DFT results

When Al5In3P6As2 (C2) is calculated with DFT-PBE, the volume is 23 Å³/atom. When the lead cadmium telluride Pb3CdTe4 (R-3m) is calculated with MACE-MPA-0 (machine-learned potential), the lowest optical phonon at the zone centre (negative if imaginary) is 29.29 cm⁻¹. We ran EAM (force field) on the (111) surface of Co3Cu (Pm-3m) (6.1 Å film) and found that its surface energy is 1.8 J/m2. We ran DFT-PBEsol on the (100) face of titanium tungsten oxide TiWO5 (Pmn21) (thickness t = 7.6 Å) and found that its mean distance to the nearest neighbour is 1.778 Å, its distance between the film's outermost nuclei is 6.494 Å and its shortest distance between two atoms is 1.709 Å. We ran DFT-PBEsol on the indium aluminum arsenide InAl5As6 (Pmm2) and found that its theoretical band gap is 1.2 eV. We ran DFT-PBEsol on the (001) face of MnWO4 (manganese(II) tungstate) (P2/c) (thickness t = 5.0 Å) and found that its largest spin moment on one atom is 4.323 μB. We ran DFT (LDA) on a sheet of orthorhombic GeS (Pnma) (2 layers) and found that its cleavage energy is 0.5 J/m2. We ran DFT-PBE on the (110) face of CuAu-type NaBi (thickness t = 7.2 Å) and found that its work function is 3.5 eV.